Simulation summary

We ran harmonic transition-state theory on r2SCAN+rVV10//rev-vdW-DF2 on *Nb(CH3)3Cl → *Nb(CH3)3 + *Cl on NbSi2(10-12) (Si-terminated) (remark: the same calculation in rev-vdW-DF2 missed its lab check on barriers; the barrier may be far too high, as the path may not begin at the reactant's lowest pose) and found that its log10 of the forward rate constant in s⁻¹ (200 °C) is 7.0, its log10 of the forward rate constant in s⁻¹ (300 °C) is 8.0 and its log10 of the forward rate constant in s⁻¹ (400 °C) is 8.7.
When the reaction Ru(cyclo[C(C(CH3)2)CHCHC(CH3)CHCH])(chd)* → Ru(chd)* + cyclo[C(C(CH3)2)CHCHC(CH3)CHCH]* on Ru(0001) (chd: 1,3-cyclohexadiene) is calculated with harmonic transition-state theory on optB88-vdW//rev-vdW-DF2 (remark: the same calculation in rev-vdW-DF2 missed its lab check on barriers; a bond is so stretched that an adsorbate may be little more than its pieces; the path may not begin at the reactant's pose; no saddle was found on the path), the log10 of the forward rate constant in s⁻¹ (200 °C) is 13.0, the log10 of the forward rate constant in s⁻¹ (300 °C) is 13.1 and the log10 of the forward rate constant in s⁻¹ (400 °C) is 13.1.
We ran harmonic transition-state theory on r2SCAN+rVV10//rev-vdW-DF2 on Ti(N(CH3)2)2Cl2 + Al(CH3)2Cl → Ti(N(CH3)2)2Cl + Al(CH3)2Cl2 (all species adsorbed on γ-TiAl(110), Al termination) (remark: the same calculation in rev-vdW-DF2 missed its lab check on barriers; the energy of spin polarization is rev-vdW-DF2's; close to its periodic image, so may depend on the cell's size; the slab's lower magnetic state isn't used; further bonds break past the saddle) and found that its log10 of the forward rate constant in s⁻¹ (200 °C, per site at unit coverages) is 2.6, its log10 of the forward rate constant in s⁻¹ (300 °C, per site at unit coverages) is 4.4, its log10 of the forward rate constant in s⁻¹ (400 °C, per site at unit coverages) is 5.6 and its log10 of the backward rate constant in s⁻¹ (300 °C, per site at unit coverages) is 5.2.
We ran harmonic transition-state theory on optB88-vdW//rev-vdW-DF2 on the reaction Ni(dmap)2* + H* → Ni(dmap)* + Hdmap* on Si-terminated NiSi2(111) (Hdmap: 1-dimethylamino-2-propanol, dmap: 1-dimethylamino-2-propoxide) (remark: the same calculation in rev-vdW-DF2 missed its lab check on barriers; the path may rise further; only an estimate, as no saddle converged) and found that its log10 of the forward rate constant in s⁻¹ (200 °C, per site at unit coverages) is -1.1, its log10 of the forward rate constant in s⁻¹ (300 °C, per site at unit coverages) is 1.3, its log10 of the forward rate constant in s⁻¹ (400 °C, per site at unit coverages) is 2.9 and its log10 of the backward rate constant in s⁻¹ (300 °C, per site at unit coverages) is -17.7.
We ran harmonic transition-state theory on rev-vdW-DF2 on the reaction AlCpCl2* → AlCl2* + (Cp)* on Al-terminated Al3Ti(110) (remark: this method missed its lab check on barriers; the saddle has no imaginary mode on a rigid slab) and found that its log10 of the forward rate constant in s⁻¹ (200 °C) is 7.4, its log10 of the forward rate constant in s⁻¹ (300 °C) is 8.4, its log10 of the forward rate constant in s⁻¹ (400 °C) is 9.1, its log10 of the backward rate constant in s⁻¹ (300 °C, per site at unit coverages) is 9.5 and its log10 of the reaction probability per collision from the gas (300 °C) is 0.0.
We ran harmonic transition-state theory on r2SCAN+rVV10//rev-vdW-DF2 on the reaction CC(O)C(O)O* → CCO* + CO2* on Cu(111) (remark: the same calculation in rev-vdW-DF2 missed its lab check on barriers) and found that its log10 of the forward rate constant in s⁻¹ (200 °C) is 12.4, its log10 of the forward rate constant in s⁻¹ (300 °C) is 12.6, its log10 of the forward rate constant in s⁻¹ (400 °C) is 12.8 and its log10 of the backward rate constant in s⁻¹ (300 °C, per site at unit coverages) is -2.6.
We ran harmonic transition-state theory on r2SCAN+rVV10//rev-vdW-DF2 on the reaction Ir(cyclo[C(CHCH3)CHCHCHCH])(cod)* → Ir(cod)* + cyclo[C(CHCH3)CHCHCHCH]* on Al/Ir-terminated IrAl(110) (cod: 1,5-cyclooctadiene) (remark: the same calculation in rev-vdW-DF2 missed its lab check on barriers) and found that its log10 of the forward rate constant in s⁻¹ (200 °C) is 12.7, its log10 of the forward rate constant in s⁻¹ (300 °C) is 12.9, its log10 of the forward rate constant in s⁻¹ (400 °C) is 13.0 and its log10 of the backward rate constant in s⁻¹ (300 °C, per site at unit coverages) is 2.5.
We ran harmonic transition-state theory on RPBE//rev-vdW-DF2 on the reaction CH3CH2CH2CH2* → CH3CH2CH2CH* + H* on W(110) and found that its log10 of the forward rate constant in s⁻¹ (200 °C) is 9.3, its log10 of the forward rate constant in s⁻¹ (300 °C) is 10.0, its log10 of the forward rate constant in s⁻¹ (400 °C) is 10.5 and its log10 of the backward rate constant in s⁻¹ (300 °C, per site at unit coverages) is 5.2.
When CN(ads) → C(ads) + N(ads) on Ir(111) is calculated with harmonic transition-state theory on rev-vdW-DF2 (remark: this method missed its lab check on barriers), the log10 of the forward rate constant in s⁻¹ (200 °C) is -3.1, the log10 of the forward rate constant in s⁻¹ (300 °C) is -0.4, the log10 of the forward rate constant in s⁻¹ (400 °C) is 1.5 and the log10 of the backward rate constant in s⁻¹ (300 °C, per site at unit coverages) is -4.0.
When *MoOCl3 → *MoOCl2 + *Cl on Mo3Si(110) (Si-terminated) is calculated with harmonic transition-state theory on rev-vdW-DF2 (remark: this method missed its lab check on barriers), the log10 of the forward rate constant in s⁻¹ (200 °C) is 11.6, the log10 of the forward rate constant in s⁻¹ (300 °C) is 11.9, the log10 of the forward rate constant in s⁻¹ (400 °C) is 12.1, the log10 of the backward rate constant in s⁻¹ (300 °C, per site at unit coverages) is 9.4 and the log10 of the reaction probability per collision from the gas (300 °C) is 0.0.
When the dissociation of adsorbed Rh(C2H5)F2 into adsorbed Rh(C2H5)F and F on the Al/Rh-terminated RhAl(110) surface is calculated with harmonic transition-state theory on rev-vdW-DF2 (remark: this method missed its lab check on barriers), the log10 of the forward rate constant in s⁻¹ (200 °C) is 8.4, the log10 of the forward rate constant in s⁻¹ (300 °C) is 9.2, the log10 of the forward rate constant in s⁻¹ (400 °C) is 9.8 and the log10 of the backward rate constant in s⁻¹ (300 °C, per site at unit coverages) is 7.1.
We ran harmonic transition-state theory on optB88-vdW//rev-vdW-DF2 on the reaction CH2CO* + O* → CHCO* + OH* on the Pt(111) surface (remark: the same calculation in rev-vdW-DF2 missed its lab check on barriers) and found that its log10 of the forward rate constant in s⁻¹ (200 °C, per site at unit coverages) is 0.6, its log10 of the forward rate constant in s⁻¹ (300 °C, per site at unit coverages) is 2.8, its log10 of the forward rate constant in s⁻¹ (400 °C, per site at unit coverages) is 4.3 and its log10 of the backward rate constant in s⁻¹ (300 °C, per site at unit coverages) is 2.9.
We ran harmonic transition-state theory on r2SCAN+rVV10//rev-vdW-DF2 on *Al(C2H5)Cl2 → *Al(C2H5)Cl + *Cl on theta-CuAl2(001) (Al-terminated) (remark: the same calculation in rev-vdW-DF2 missed its lab check on barriers) and found that its log10 of the forward rate constant in s⁻¹ (200 °C) is 8.4, its log10 of the forward rate constant in s⁻¹ (300 °C) is 9.2, its log10 of the forward rate constant in s⁻¹ (400 °C) is 9.8, its log10 of the backward rate constant in s⁻¹ (300 °C, per site at unit coverages) is 10.8 and its log10 of the reaction probability per collision from the gas (300 °C) is 0.0.
We ran harmonic transition-state theory on RPBE//rev-vdW-DF2 on the reaction CH3OH* → CH3O* + H* on Si-terminated C54-TiSi2(111) and found that its log10 of the forward rate constant in s⁻¹ (200 °C) is 9.9, its log10 of the forward rate constant in s⁻¹ (300 °C) is 10.5, its log10 of the forward rate constant in s⁻¹ (400 °C) is 10.8, its log10 of the backward rate constant in s⁻¹ (300 °C, per site at unit coverages) is 4.4 and its log10 of the reaction probability per collision from the gas (300 °C) is -7.2.
When SiCl3I(ads) → SiCl3(ads) + I(ads) on Si-terminated PtSi(011) (axes b < a < c) is calculated with harmonic transition-state theory on r2SCAN+rVV10//rev-vdW-DF2 (remark: the same calculation in rev-vdW-DF2 missed its lab check on barriers), the log10 of the forward rate constant in s⁻¹ (200 °C) is 8.2, the log10 of the forward rate constant in s⁻¹ (300 °C) is 9.0, the log10 of the forward rate constant in s⁻¹ (400 °C) is 9.5, the log10 of the backward rate constant in s⁻¹ (300 °C, per site at unit coverages) is -7.4 and the log10 of the reaction probability per collision from the gas (300 °C) is -3.5.
When the reaction TiBr3* → TiBr2* + Br* on N/Ti-terminated TiN(100) is calculated with harmonic transition-state theory on rev-vdW-DF2 (remark: this method missed its lab check on barriers), the log10 of the forward rate constant in s⁻¹ (200 °C) is 4.8, the log10 of the forward rate constant in s⁻¹ (300 °C) is 6.2, the log10 of the forward rate constant in s⁻¹ (400 °C) is 7.1 and the log10 of the backward rate constant in s⁻¹ (300 °C, per site at unit coverages) is 10.1.
When the dissociation of adsorbed MoNBr2 into adsorbed MoNBr and Br on Mo/N-terminated β-Mo2N(001) is calculated with harmonic transition-state theory on rev-vdW-DF2 (remark: this method missed its lab check on barriers; the saddle has no imaginary mode on a rigid slab; an earlier saddle may be higher), the log10 of the forward rate constant in s⁻¹ (200 °C) is 11.1, the log10 of the forward rate constant in s⁻¹ (300 °C) is 11.3, the log10 of the forward rate constant in s⁻¹ (400 °C) is 11.5 and the log10 of the backward rate constant in s⁻¹ (300 °C, per site at unit coverages) is 6.7.
When Ta(HCl)(NH)* → Ta(NH)* + HCl* on the N-terminated ε-TaN(10-11) surface is calculated with harmonic transition-state theory on rev-vdW-DF2 (remark: this method missed its lab check on barriers; a lower path, on which other bonds change too, may exist; a reactant or product has no intact minimum; further bonds break past the saddle), the log10 of the forward rate constant in s⁻¹ (200 °C) is 6.5, the log10 of the forward rate constant in s⁻¹ (300 °C) is 7.6 and the log10 of the forward rate constant in s⁻¹ (400 °C) is 8.5.
When the reaction CCN* → CN* + C* on Si-terminated MnP-type RhSi(011) (axes b < a < c) is calculated with harmonic transition-state theory on rev-vdW-DF2 (remark: this method missed its lab check on barriers), the log10 of the forward rate constant in s⁻¹ (200 °C) is -6.9, the log10 of the forward rate constant in s⁻¹ (300 °C) is -3.5, the log10 of the forward rate constant in s⁻¹ (400 °C) is -1.0 and the log10 of the backward rate constant in s⁻¹ (300 °C, per site at unit coverages) is 1.1.
When the elementary step Ta(CH3O)5* + * → Ta(CH3O)4* + CH3O* on Al-terminated Al3Ta(110) is calculated with harmonic transition-state theory on r2SCAN+rVV10//rev-vdW-DF2 (remark: the same calculation in rev-vdW-DF2 missed its lab check on barriers; no saddle, as the path falls straight to the products), the log10 of the forward rate constant in s⁻¹ (200 °C) is 6.3, the log10 of the forward rate constant in s⁻¹ (300 °C) is 7.2, the log10 of the forward rate constant in s⁻¹ (400 °C) is 7.8, the log10 of the backward rate constant in s⁻¹ (300 °C, per site at unit coverages) is 7.0 and the log10 of the reaction probability per collision from the gas (300 °C) is 0.0.
When the reaction SiHCl* → SiH* + Cl* on Ni/Si-terminated NiSi(111) is calculated with harmonic transition-state theory on RPBE//rev-vdW-DF2, the log10 of the forward rate constant in s⁻¹ (200 °C) is 7.2, the log10 of the forward rate constant in s⁻¹ (300 °C) is 8.0, the log10 of the forward rate constant in s⁻¹ (400 °C) is 8.7 and the log10 of the backward rate constant in s⁻¹ (300 °C, per site at unit coverages) is 1.1.
We ran harmonic transition-state theory on r2SCAN+rVV10//rev-vdW-DF2 on the dissociation of adsorbed CH3CH(CH3)NCHCH3 into adsorbed CH3CH(CH3)NCCH3 and H on the Al/Ni-terminated NiAl(110) surface (remark: the same calculation in rev-vdW-DF2 missed its lab check on barriers) and found that its log10 of the forward rate constant in s⁻¹ (200 °C) is 9.1, its log10 of the forward rate constant in s⁻¹ (300 °C) is 9.6, its log10 of the forward rate constant in s⁻¹ (400 °C) is 9.9, its log10 of the backward rate constant in s⁻¹ (300 °C, per site at unit coverages) is 5.7 and its log10 of the reaction probability per collision from the gas (300 °C) is 0.0.
When the reaction SiHCl3* → SiHCl2* + Cl* on Si-terminated tetragonal MoSi2(112) is calculated with harmonic transition-state theory on rev-vdW-DF2 (remark: this method missed its lab check on barriers), the log10 of the forward rate constant in s⁻¹ (200 °C) is 6.7, the log10 of the forward rate constant in s⁻¹ (300 °C) is 7.7, the log10 of the forward rate constant in s⁻¹ (400 °C) is 8.3, the log10 of the backward rate constant in s⁻¹ (300 °C, per site at unit coverages) is -3.6 and the log10 of the reaction probability per collision from the gas (300 °C) is -5.2.
When loss of the CF3C(O)CC(CF3)O ligand from Rh(CF3C(O)CC(CF3)O)* to the Rh(111) surface, leaving Rh* is calculated with harmonic transition-state theory on r2SCAN+rVV10//rev-vdW-DF2 (remark: the same calculation in rev-vdW-DF2 missed its lab check on barriers; the slab's lower magnetic state isn't used), the log10 of the forward rate constant in s⁻¹ (200 °C) is 6.3, the log10 of the forward rate constant in s⁻¹ (300 °C) is 7.5, the log10 of the forward rate constant in s⁻¹ (400 °C) is 8.4 and the log10 of the backward rate constant in s⁻¹ (300 °C, per site at unit coverages) is 11.4.